Computed values

rock-salt ScS / SOGGA / density of states N(E) averaged over approximately EF ± 0.4 eV 0.519 states/eV per atom
Th2Al2C3 [Pnnm] / r²SCAN+SOC / atomic volume 15.8 Å3/atom